Simulation summary

- 0°-aligned GaSe bilayer with one layer shifting laterally from AbbA BccB to AbbA CaaC registry, compressed along the stacking direction at 1 GPa, stacking written bottom first, anions in caps: rev-vdW-DF2 (remark: not checked against measurements) lattice constant (fixed at the lone layer's) 3.783 Å, change in the electrostatic potential step (vacuum above minus below) 67.4 mV, switchable 2D polarization (half the magnitude of the change in the vertical dipole per area) 0.298 pC/m, 2D elastic constant C11 of one layer 72.4 N/m, 2D elastic constant C12 of one layer 16.2 N/m